First-principles data

r²SCAN+rVV10 run on isolated Nb adatom on the bare AlN(10-10) surface (remark: functionals disagree on its spin) finished: shortest adatom–N bond length at the saddle point of the hop with the lowest activation energy = 1.82 Å, saddle-point height over the outermost atom of the clean surface, lowest-energy hopping path = 1.76 Å, Bader charge at the saddle point for the most favorable hop = 0.46 e, magnitude of the adatom's Hirshfeld magnetic moment (spin only) at the easiest hop's transition state = 2.31 μB
r2SCAN meta-GGA run on α-In₂Se₃-type Ga₂SeTe₂ QL, atomic order Se-Ga-Te-Ga-Te (bottom first), the polar form is the one with its fourfold metal below, in a form with one fourfold metal, as in the polar form, but sheared, on the polar form's lattice (remark: not checked against measurements; rough, as the gap is nearly or fully closed; the gap closes away from the polar form, so it's sensitive to the k-mesh; the polar form is unstable) finished: relative energy with respect to the polar structure = -9.44 meV per 5-atom cell
r²SCAN+rVV10 run on EtSH adsorbed on bare tetragonal SrTiO3(001), SrO-ended, coverage 0.83 per nm², reacted: split into C2H5S (on Sr) and H (on O), 1 S-H bond opened (remark: not checked against measurements; the real surface's reconstruction is left out; other products may be lower) finished: reactive adsorption energy from the gas (negative if exothermic) = -1.85 eV
r²SCAN with half a core hole run on amorphous InZnO_x (In/Zn = 1/2), O atom (neighbours Zn at 2.00 Å (which has 4 O), In at 2.09 Å (5 O), In at 2.21 Å (6 O), Zn at 2.33 Å (5 O)), defect-free quenched configuration #1, spectral broadening 1 eV, measured ZnO peak used as the energy calibration standard (remark: such values missed their lab check; a learned potential made the glass) finished: E_onset (O K-edge, σ = 0.25 Mb) = 531.09 eV, O K-edge XAS centroid (528–548 eV) = 538.40 eV, X-ray absorption peak energy Ep (O K edge, 1st of 4 peaks) = 534.0 eV, energy of the 2nd of 4 peaks in the O K-edge XANES = 537.4 eV, O K-edge absorption peak energy (3rd of 4 peaks) = 539.6 eV, O K-edge XANES peak energy (peak 4 of 4) = 545.6 eV
rev-vdW-DF2 run on bare Ta(110), ordered monolayer of the thiol C7H8S (R-SH → RS* + ½ H2, R = benzyl), 3.72 molecules per nm², 2 per cell (remark: this kind of calculation missed its lab check; a ring has leant over, and binds through its carbons) finished: monolayer height, measured from the uncoated surface's highest atom to the molecules' highest atom with H omitted = 4.6 Å
r²SCAN+rVV10 run on bottom W(110) / wurtzite Al₀.₆₇Sc₀.₃₃N (0001) / top Al(111) capacitor at short circuit, 8 cation planes thick, ordered alloy with zigzag chains of the rarer cation, bcc W and fcc Al strained to fit the film, abrupt single-domain model (remark: not checked against measurements; an electrode reconstructed) finished: Δ[(φn,top + φn,bottom)/2] between polarization states (up − down) = -0.23 eV, net energy change on reversing the polarization from down to up = 0.38 J/m², bias VTE on the top electrode for degenerate ±P states (linear approximation) = -0.17 V
ωB97M-V/C-PCM//B3LYP-D4 run on acid hydrolysis of the Al–O bond in the Al₂O₃ cluster model AlCl₂(H₂O)-OAl(OH)₂(H₂O) by aqueous H₃O⁺, with 3 extra water molecules treated explicitly, 1 mol L⁻¹ etchant, via hydrolysis (remark: this method missed its lab check; includes the metal's uptake of water; the metal may hold too few waters; forms with a further bridge, which can be much lower, were left out) finished: Gibbs free energy of association of the separated reactants into the reactant complex at 25 °C = -60.8 kJ mol⁻¹, Gibbs free energy of activation for Al–O bond cleavage at 25 °C relative to the separated reactants = -29.8 kJ mol⁻¹, ΔG(separated reactants → product complex) at 25 °C = -34.7 kJ mol⁻¹
LAK on r²SCAN geometries run on a-In–Ga–Zn–O with cation ratio In:Ga:Zn = 1:2:1, O atom (bonded to 1 Ga and 2 Zn; to 1 In, 1 Ga and 2 Zn without the defect; 3.47 Å from the defect) at interstitial H (charge -1; as a hydroxyl; nearest metals In at 2.5 Å, Zn at 2.6 Å, In at 2.7 Å, In at 2.7 Å and Zn at 2.8 Å) (remark: such values missed their lab check; a learned potential made the glass; it may ionize in a larger cell; metals trap two of the electrons, and in HSE06 such forms are almost never as stable as charge +1; includes a lasting rearrangement of the glass) finished: C_Q(¹⁷O) = -4.54 MHz
HSE06 hybrid DFT run on zinc-blende GaAs [F-43m], interstitial Ir, charge +2, spin 1/2, about Cs symmetry, nucleus: Ir with 4 As at 2.42 to 2.46 Å and 1 Ga at 2.43 Å, part of the defect and with the most spin (remark: transition-metal guests' couplings missed their lab check; much of the isotropic part may be the PAW potential's error; the PAW potential made test molecules' isotropic parts too large; the orbital term is left out, and may be large; the isotropic part lacks core polarization; in a test radical the isotropic part was over 25% off the all-electron value) finished: smallest-magnitude principal value of the ¹⁹³Ir hyperfine tensor = 2.91 MHz, intermediate-magnitude principal component of the Ir-193 HFC tensor = -44.6 MHz, largest-magnitude principal value of the ¹⁹³Ir hyperfine tensor = -60.4 MHz
r2SCAN meta-GGA run on heavily Sb-doped GaN (P6₃mc) at a doping level of 6.1×10²⁰ cm⁻³ (1.39% of N replaced), neutral dopants on a regular lattice, r2SCAN cell of the dopant-free crystal, SOC off (remark: not checked against measurements) finished: calculated band center of the Sb p-derived in-gap state above the valence band edge = 0.71 eV, calculated low-energy edge of the Sb p gap level, E − EV = 0.61 eV, calculated top of the antimony p in-gap level with respect to the valence-band top = 0.82 eV, fractional occupation of the Sb p impurity level within the gap = 100 %, antimony share of the antimony p level in the band gap = 36 %
PBEsol on HSE06 geometries run on C [Fd-3m], Pd on C's site, charge 0, spin 1, about C3v symmetry, nucleus: C with 4 C at 1.52 to 1.55 Å, 3.87 Å from the atom with the most spin, mean of 3 alike finished: isotropic HFCC for ¹³C = 9.26 MHz, axial component b of the carbon-13 hyperfine tensor (A∥ = a + 2b) = 1.14 MHz, Voronoi spin population of the atom = 0.018 electrons
rev-vdW-DF2 run on otherwise bare RuO₂(110) slab with adsorbed GaMe3, intact molecule, surface coverage 0.85 nm^-2 (remark: at best metastable, as a reacted form is lower in r2SCAN+rVV10) finished: shortest C-Ru bond length between adsorbate and surface = 2.37 Å
r2SCAN meta-GGA run on 4H-CSi, interstitial ruthenium (Ruᵢ), μ_tot(q = 0) = 0 μB, μ_tot(q = -1) = 1 μB (remark: one charge is never the lowest (negative U); such energies were too low in their lab check) finished: vertical emission energy for recombination of a conduction band electron with the defect in charge state 0 = 0.13 eV, vertical photoionisation energy for electron release from charge state -1 = 1.32 eV, vertical transition energy for radiative hole capture, initial charge state -1 = 1.28 eV, vertical optical ionization energy, hole to the valence band, initial charge state 0 = 2.48 eV
ωB97M-V//ωB97X-D3(BJ) run on the gas-phase reaction Hf(CH3)2Cp2 + Si(OH)(NH2)3 → Hf(OSi(NH2)3)(CH3)2Cp + CpH, second reactant: a molecular model of a silanol on nitride; surface modeled: silicon nitride (remark: not checked against measurements; the new group bends back onto the metal, which a surface may not allow) finished: heat of reaction ΔH at 298 K = -6.6 kJ mol⁻¹, ΔGr at 1 bar and 100 °C = -4.9 kJ mol⁻¹, ΔGr at 1 bar and 200 °C = -3.6 kJ mol⁻¹, ΔGr at 1 bar and 300 °C = -2.1 kJ mol⁻¹, ΔGr at 1 bar and 400 °C = -0.4 kJ mol⁻¹
PW6B95-D3(BJ)//ωB97X-D3(BJ) run on RhCl₃···SiHCl₃ precursor complex on the gas-phase oxidative-addition pathway to RhH(SiCl₃)Cl₃, singlet state (remark: not checked against measurements; a ground state's spin is unsure) finished: H(298 K) − ΣH(free reactants, 298 K) = -58.7 kJ mol⁻¹
PBEsol on HSE06 geometries run on quartz (O₂Si) [P3₂21], boron-sulfur pair (B_Si–S_O), charge state 0, total spin 1/2, approximate point group C1 finished: total spin-up minus spin-down population of the B atoms = 0.00 electrons, total spin-up minus spin-down population of the O atoms = 0.18 electrons, total spin-up minus spin-down population of the S atoms = 0.81 electrons, total spin-up minus spin-down population of the Si atoms = 0.01 electrons
harmonic transition-state theory on optB88-vdW//rev-vdW-DF2 run on the reaction Rh(acac)(CO)2* → Rh(acac)(CO)* + CO* on Rh(100), acac: acetylacetonate (remark: the same calculation in rev-vdW-DF2 missed its lab check on barriers) finished: log10 kf(200 °C) in s⁻¹ = 10.6, log10 kf(300 °C) in s⁻¹ = 11.0, log10 kf(400 °C) in s⁻¹ = 11.3, log10 of the reverse rate coefficient in s⁻¹ per surface site at 300 °C, for unit coverages of the reacting species = 9.7, log10 of the reaction probability per incident gas molecule at 300 °C = 0.0
r²SCAN on r²SCAN+rVV10 geometries run on uncovered (111) face of CoSi₂ with a terminal silicon–cobalt–silicon trilayer, I atom (in I3Ti; bonded to Ti, and to Co of the surface) of reacted TiI4 (split into I3Ti (on Co and Si) and I (on Co and Si)), adsorbed at an areal density of 0.91/nm² (remark: other products may be lower) finished: ground-state Bader charge of I = -0.30 e, atoms-in-molecules (AIM) charge on I with the core vacancy present and its charge counted = 0.03 e, extra electrons in the adsorbate's Bader volumes with the core hole relative to the ground state (overestimate of charge transfer) = 0.79
r²SCAN on r²SCAN+rVV10 geometries run on bare Co(0001), intact adsorbed NEt3, coverage 1.19 per nm² finished: Φ_(surface+adsorbate) = 3.41 eV
RPBE on rescaled rev-vdW-DF2 geometries run on fluorine in-diffusion at the Ru/Si-terminated CsCl-type RuSi(110) surface, adsorbed fluorine at 9.6 atoms per nm² (7 per cell), only the most loosely bound atom below the surface, moving from its most favorable site at most 2.15 Å deep to the most favorable one between 2.15 and 4.3 Å deep (remark: not checked against measurements; a host atom moved far off its site; metastable, as a structure with a displaced host atom lies over 1 eV lower; the saddle leads to a state with a displaced host atom; not the effective barrier, as the route passes a lower minimum that would trap the atom) finished: ETS − EIS without zero-point energy = 0.16 eV
DFT-LDA run on rs-SrO (16-f.u. supercell, 2 Sr replaced with Be), one stress-free quasi-random supercell, space group: P-1, pseudocubic axes: a ≤ b ≤ c, single domain, temperature: 0 K, strain: fixed (remark: not checked against measurements) finished: ΔD/(ε0 ΔE) along c between E = ±1 MV/cm = 15.3, polarization change ΔP along c under an applied field of 1 MV/cm = 1.27 μC/cm², c-axis energy storage density (ESD) at 1 MV/cm = 0.64 J/cm³
ωB97M-V//ωB97X-D3(BJ) run on gaseous Mo(CO)5(SMe2)⁻, in loosely held pieces, anion of: pentacarbonyl(dimethyl sulfide)molybdenum finished: 2S+1 (ground state) = 2
HSE06//r²SCAN+rVV10 run on H-passivated Ge(110) (one H per top Ge atom) in which 2.2 H/nm² have been swapped for Br, reaction H(surface) + HBr(g) → Br(surface) + H2(g), periodic surface cell, 1.36 nm² in area (remark: r2SCAN+rVV10 missed its lab check on metals) finished: mean reaction energy between zero coverage and this coverage = -0.66 eV, coverage-averaged reaction energy, 0.7 nm⁻² → this coverage = -0.65 eV
r2SCAN meta-GGA run on amorphous GaZnO_x (Ga/Zn = 1/1), O atom (bonded to 2 Ga and 1 Zn; 3.42 Å from the defect) at an O vacancy (charge 0; the missing O was bonded to 2 Ga and 1 Zn; nearest metals Ga at 1.5 Å, Ga at 1.7 Å, Zn at 2.5 Å, Ga at 3.5 Å and Ga at 3.8 Å) (remark: not checked against measurements; a learned potential made the glass; with the core hole its sign may differ) finished: ΔEB(O 1s, initial state) with respect to the pristine-film O average = 0.06 eV, initial-state O 1s core-level binding energy shift relative to the same atom in the defect-free structure = 0.11 eV
PBEsol on HSE06 geometries run on m-O₂Zr, hafnium-tantalum pair (Hf_Zr–Ta_Zr), charge 0, spin 1/2, about C1 symmetry, nucleus: Zr with 7 O at 2.05 to 2.29 Å, 3.44 Å from the atom with the most spin (remark: not checked against measurements) finished: quadrupole interaction constant eQV_zz/h for zirconium-91 = -21.5 MHz
GGA-PBEsol run on a 6-atom W cluster on bare monoclinic WO3(001), lowest form found, unreacted with the surface (remark: the same calculation in r2SCAN+rVV10 missed its lab check; includes a change of depth between the clusters; rests on an intact structure that is metastable against reacting with the surface) finished: splitting energy into 4-atom + 2-atom adsorbed clusters = -0.02 eV
HSE06 ΔSCF on r²SCAN+rVV10 geometries run on hydroxylated α-Al2O3(0001), with 15.3 bridging OH per nm², C atom (in a molecule with no bond to the surface; bonded to H, 2 C and Pt; one of 4 alike) of intact adsorbed Pt(MeCp)Me3, coverage 0.73 per nm² (remark: not checked against measurements) finished: core-level C 1s binding-energy shift (relative to C bonded to H, 2 C and Pt in gaseous Pt(MeCp)Me3, a mean over 4 such atoms) = -0.82 eV
optB88-vdW//rev-vdW-DF2 run on CH₂CHCHCH₂(ads) on hex. MoSi₂(10-11) (Si-term.) (remark: the same calculation in rev-vdW-DF2 missed its lab check on binding energies) finished: ΔG_ads (harmonic approximation, 200 °C, 10 Pa) = -0.14 eV, ΔG_ads (harmonic approximation, 300 °C, 10 Pa) = 0.15 eV, ΔG_ads (harmonic approximation, 400 °C, 10 Pa) = 0.43 eV
RPBE at r²SCAN's lattice run on zinc blende BN, oxygen-hydrogen pair (O_N–Hᵢ), defect charge 0, point group C3v finished: bond length r(H–B) in the defect centre = 1.131 Å, ⟨d(O–B)⟩ over 3 B neighbors of the defect O = 1.552 Å
ωB97X-D3(BJ) run on gas-phase reaction Hf(CH3)2Cp2 + SiH(OSiH3)3 → Hf(Si(OSiH3)3)(CH3)2Cp + CpH, second reactant: a molecular model of a hydride; surface modeled: silica (remark: the new group bends back onto the metal, which a surface may not allow) finished: reaction entropy ΔSr (298 K, 1 bar) = 15.6 J/(mol K), zero-point energy correction to the reaction enthalpy = -5.5 kJ mol⁻¹
HSE06-D3(BJ)//r²SCAN+rVV10 run on fluorinated rutile SnO₂(110) slab with 9.3 surface F per nm², reaction Sn* + F* + SiI4(g) → SnI* + SiFI3(g) at a top Sn atom (originally bonded to 5 O and 1 F), periodic surface cell, 1.29 nm² in area (remark: not checked against measurements; sensitive to the slab's thickness) finished: ligand uptake energy (negative = exothermic) = -1.09 eV
HSE06 on r²SCAN geometries run on a-In–Ga–Zn–O with cation ratio In:Ga:Zn = 2:1:1, Ga atom (neighbours O at 1.86, 1.87, 1.95, 1.95 and 1.97 Å; nearest metal In at 2.95 Å; 5.31 Å from the defect) at an O vacancy with one H 2.4 Å away (charge 0; as H on metal; the missing O was bonded to 1 In and 2 Ga; the metals nearest to the vacant site are In at 1.8 Å, In at 2.4 Å, Ga at 2.6 Å, Zn at 3.0 Å and Ga at 3.5 Å) (remark: not checked against measurements; a learned potential made the glass; this method's Ga and In couplings were 30 to 70% too small in two measured radicals; the isotropic part lacks core polarization; this form is never the stable one in HSE06) finished: isotropic component of the ⁶⁹Ga hyperfine coupling tensor = 25.5 MHz, smallest-magnitude principal component of the ⁶⁹Ga HFC tensor = 24.1 MHz, intermediate-magnitude principal component of the gallium-69 hyperfine interaction = 24.4 MHz, ⁶⁹Ga HFC tensor principal value of greatest magnitude = 28.1 MHz